Calculated properties

Compound, System, Method, Remark, Result
O vacancy near where Al₂O₃ meets the (0001) face of 4H-SiC, "0.5 Å into the amorphous Al2O3 from interface 2, the C face, (000-1), of 4H-SiC against Al2O3, at a site bonded to 1 Al + 1 C", HISS, one site in one model; includes a wider rearrangement of the stack; the carrier is trapped on other atoms nearby; not converged with the cell's size; the same calculation in HSE06 missed its lab check, effective correlation energy U (charge 0) 1.86 eV; effective correlation energy U (charge -1) -0.66 eV
Ca + Lu system (two neutral atoms in free space), "lowest electronic state found, relative to the separate atoms", scalar-relativistic r2SCAN, not checked against measurements, interaction energy (1.3 Å apart) 40.60 eV; interaction energy (1.4 Å apart) 27.63 eV; interaction energy (1.5 Å apart) 18.92 eV; interaction energy (1.6 Å apart) 13.04 eV; interaction energy (1.8 Å apart) 6.389 eV; interaction energy (2 Å apart) 3.141 eV
Cr on Mo's site beside a vacancy of Se in free-standing monolayer 2H-MoSe2, -, HSE06, "may be a broken-symmetry spin state; such sites, shapes and spins missed their lab check", net spin moment (charge 0) 2 μB; net spin moment (charge -1) 1 μB; net spin moment (charge -2) 2 μB
dissociative electron capture by B(SiH₃)₂ in the gas phase giving B(SiH₃) + SiH₃⁻, -, CCSD(T)//ωB97X-D3(BJ), not checked against measurements; a structure keeps a stray imaginary mode, thermochemical threshold energy at 0 K 1.78 eV